Q: What does r²SCAN give for a defect pair of a boron-on-carbon substitution and a boron-on-carbon substitution (B(C)–B(C)) in 3C-silicon carbide in F-43m, cubic (in its lowest form at each charge) (remark: not checked against measurements)?
A: The relaxation volume ΔV_rel of the 0 charge state is 8.9 Å3, the biaxial strain coefficient of the defect formation energy ((001) plane, tensile positive), lowest value over all orientations, charge state 0 is -240 meV/%, the biaxial strain coefficient of the defect formation energy ((001) plane, tensile positive), highest value over all orientations, charge state 0 is -30 meV/%, the rate of change of the formation energy with uniaxial-stress tensile strain along [110], q = 0, lowest value over orientations is -135 meV/% and the strain sensitivity of the defect formation energy under [110] uniaxial tensile stress, signed maximum over orientations (q = 0) is 103 meV/%.

Q: What does r²SCAN give for Cu on Mo's site in Mo3Si in Pm-3n?
A: The relaxation volume in a 216-site supercell is -1.8 Å3, the minimum interatomic distance between the defect atom and Mo is 2.46 angstrom and the net atomic charge of the Cu defect atom from Bader analysis is -0.06 e.

Task: estimate the r2SCAN (VASP) result for Au solute atom at an Al lattice site, coherent TB on (111), in aluminum (Al) in Fm-3m, cubic.
Answer: relaxation volume at a bulk-like site far from the fault plane 0.4 Å3

Q: What does r²SCAN give for a defect pair of a hydrogen interstitial defect and a hydrogen interstitial defect (Hᵢ–Hᵢ) in ferroelectric orthorhombic hafnium oxide (in its lowest form at each charge) (remark: the pair may not be bound; not checked against measurements)?
A: The relaxation volume at charge +2, Fermi level at the top of the valence band is 3.8 Å3, the relaxation volume (charge state +2, electron reservoir at the CBM) is 7.3 Å3, the ∂E^f/∂ε_biax, (001) plane, tensile ε > 0, q = +2, E_F = VBM is -65 meV/% and the dE^f/dε under [100] uniaxial tension, charge state +2, E_F = E_V is -66 meV/%.

Task: estimate the HSE06 result for a missing gallium atom (v(Ga)) in gallium nitride (GaN) (in its lowest form at each charge) (remark: not checked against measurements).
Answer: relaxation volume at charge -1, Fermi level at the top of the valence band 3.4 Å3, relaxation volume (charge state -1, electron reservoir at the CBM) -2.7 Å3, ∂E^f/∂ε_biax, (001) plane, tensile ε > 0, q = -1, E_F = VBM -26 meV/%, minimum ∂E_form/∂ε over orientations, uniaxial tension along [100] with lateral relaxation, charge state -1, Fermi level at E_v -9 meV/% and formation energy change per unit tensile strain under [100] uniaxial stress, highest value over orientations, q = -1, E_F at the valence band maximum -8 meV/%

Task: estimate the DD-r2SCAN result for Sn on Y's site in cubic Y2O3 in Ia-3 (in its lowest form at each charge) (remark: not checked against measurements).
Answer: relaxation volume at charge -1, Fermi level at the top of the valence band 6.5 Å3, relaxation volume (charge state -1, electron reservoir at the CBM) 1.8 Å3, ∂E^f/∂ε_biax, (001) plane, tensile ε > 0, q = -1, E_F = VBM -64 meV/%, minimum ∂E_form/∂ε over orientations, uniaxial tension along [110] with lateral relaxation, charge state -1, Fermi level at E_v -28 meV/% and formation energy change per unit tensile strain under [110] uniaxial stress, highest value over orientations, q = -1, E_F at the valence band maximum -24 meV/%

Q: What does r²SCAN give for a carbon-on-silicon substitution (C(Si)) in pentatungsten trisilicide (W₅Si₃) in I4/mcm, tetragonal (the 4a Si site)?
A: The relaxation volume in a 192-site supercell is -4.0 Å3, the minimum interatomic distance between the defect atom and Si is 1.97 angstrom, the off-center displacement of the C defect atom is 0.64 angstrom and the net atomic charge of the C defect atom from Bader analysis is -1.72 e.

Task: estimate the r²SCAN result for interstitial K in α-quartz SiO2 in P3221 (in its lowest form at each charge) (remark: a doubtful state; depends on the cell's size; not checked against measurements).
Answer: relaxation volume at charge -1, Fermi level at the top of the valence band 56.1 Å3, relaxation volume (charge state -1, electron reservoir at the CBM) 41.2 Å3, ∂E^f/∂ε_biax, (001) plane, tensile ε > 0, q = -1, E_F = VBM -277 meV/%, minimum ∂E_form/∂ε over orientations, uniaxial tension along [100] with lateral relaxation, charge state -1, Fermi level at E_v -172 meV/% and formation energy change per unit tensile strain under [100] uniaxial stress, highest value over orientations, q = -1, E_F at the valence band maximum -64 meV/%

Task: estimate the GGA-PBEsol result for a defect pair of a silicon-on-titanium substitution and a missing titanium atom (Si(Ti)–v(Ti)) in anatase titanium dioxide (in the lowest form on its migration path) (remark: a rival form or path lies close; not checked against measurements).
Answer: relaxation volume at charge -4, Fermi level at the top of the valence band -5.3 Å3 and relaxation volume (charge state -4, electron reservoir at the CBM) -0.5 Å3

Q: What does r²SCAN give for a missing vanadium atom (Va(V)) in vanadium trialuminide (Al₃V) in I4/mmm, tetragonal (D022 structure)?
A: The relaxation volume in a 108-site supercell is 0.3 Å3.

Task: estimate the DD-r2SCAN result for a silicon-on-aluminum substitution (Si(Al)) in alpha-alumina (in its lowest form at each charge) (remark: not checked against measurements).
Answer: relaxation volume at charge -1, Fermi level at the top of the valence band 9.0 Å3, relaxation volume (charge state -1, electron reservoir at the CBM) 1.0 Å3, ∂E^f/∂ε_biax, (001) plane, tensile ε > 0, q = -1, E_F = VBM -395 meV/% and dE^f/dε under [100] uniaxial tension, charge state -1, E_F = E_V -139 meV/%

Q: What does HSE06 give for a defect pair of a magnesium-on-gallium substitution and a hydrogen interstitial defect (Mg(Ga)–Hᵢ) in gallium phosphide (GaP) (in its lowest form at each charge) (remark: the pair may not be bound; not checked against measurements)?
A: The relaxation volume at charge -2, Fermi level at the top of the valence band is 9.5 Å3, the relaxation volume (charge state -2, electron reservoir at the CBM) is 15.8 Å3, the biaxial strain coefficient of the defect formation energy ((001) plane, tensile positive), lowest value over all orientations, charge state -2, Fermi energy at the valence-band edge is -64 meV/%, the maximum dE_f/dε over defect orientations for biaxial tensile strain in the (001) plane, q = -2, E_F at the VBM is -50 meV/%, the minimum ∂E_form/∂ε over orientations, uniaxial tension along [110] with lateral relaxation, charge state -2, Fermi level at E_v is -45 meV/% and the formation energy change per unit tensile strain under [110] uniaxial stress, highest value over orientations, q = -2, E_F at the valence band maximum is -4 meV/%.